Calculated properties

| formula | symmetry | system | method | remark | result | experiment |
|---|---|---|---|---|---|---|
| V2WB6 | No. 191 | (10-10) face, 4.5 Å thick | DFT (r2SCAN) | doubtful | mean density of states in a window of roughly ±0.2 eV centred on EF 0.312 states/eV per atom | - |
| Lu4PdAuCu2 | No. 6 | - | vdW-DF-C09 | - | mean density of states in a window of roughly ±0.4 eV centred on EF 0.658 states/eV per atom | - |
| GaAl3N4 | No. 115 | Cd_Al center (site 2 of 2), sublattice concentration 1/24 | DFT (PBEsol) | - | ΔE_sub 5.8 eV | - |
| TiNb2As | No. 1 | neutral V_Nb center (14-fold site), 32-atom cell, μi = μi(pure element) | PET-OMat-S (machine-learned potential) | - | formation enthalpy 2.8 eV | - |
| W3SeS5 | Cm | - | GFN1-xTB (tight binding) | doubtful: it relaxed to a cell whose proportions differ from the given one's by over 8% | G_VRH 38.41 GPa; modulus of elasticity (Hill average) 95.19 GPa; ΔH_mix relative to WS2 (R3m) and WSe2 (R3m) -11.87 meV atom⁻¹; νH 0.239 | - |
| Cu3Ge | P63/mmc | - | DFT (r2SCAN) | - | a-axis lattice constant 5.238 Å; lattice parameter c 4.167 Å; density 8.830 g/cm³; nearest-neighbor distance averaged over all atoms 2.569 Å; closest atom–atom distance 2.564 Å | a = 4.169, c = 7.499 Å (D0_18, phase stable above 636 C) |
| Ti2N | No. 162 | (10-11) face, 9.7 Å thick | vdW-DF2 | doubtful: it includes the strain energy of another functional's geometry | surface energy 1.9 J/m² | - |
| Ta2NbP | No. 63 | (010) face, 9.6 Å thick | DFT (PBEsol) | - | surface energy 2.8 J/m² | - |
| TiPt12In3 | No. 123 | neutral V_Pt center (site 3 of 5), 32-atom cell, μi = μi(pure element) | DFT (PBEsol) | - | formation enthalpy 1.4 eV | - |
| Ba2IrO6 | Fm-3m | - | MACE-MPA-0 (machine-learned potential) | - | E_f -1.7 eV atom⁻¹ | - |
| Sr2Cu6As5 | No. 139 | neutral V_Cu center (4-fold site), supercell of 26 atoms | DFT (r2SCAN) | - | mean radial displacement of the defect's first coordination shell (positive outward) -0.051 Å; greatest distance moved by any host atom 0.078 Å | - |
| Sr2AuN | P21/m | - | PET-OMat-S (machine-learned potential) | - | E_f -0.7 eV atom⁻¹ | - |
| InSbSSe2 | P3m1 | sheet, 1 layer | r2SCAN+D3(BJ) | - | effective mass of electrons 0.17 m_0 | - |
| CrFeSb4 | No. 10 | (110) face, 11.1 Å thick | hybrid DFT (HSE06) | - | mean density of states in a window of roughly ±0.2 eV centred on EF 0.167 states/eV per atom; near-EF spin polarization 53.06 %; largest on-site spin moment 3.814 Bohr magnetons | - |
| Ba4PtO6 | No. 167 | - | hybrid DFT (HSE06) | - | computed largest spacing between adjacent energy levels near the Fermi level 3.390 eV; computed electronic gap between occupied and empty levels 3.390 eV | - |
| NbW2Mo4 | No. 69 | (110) face, 6.4 Å thick | hybrid DFT (HSE06) | doubtful: it includes the strain energy of another functional's geometry | surface energy 3.6 J/m² | - |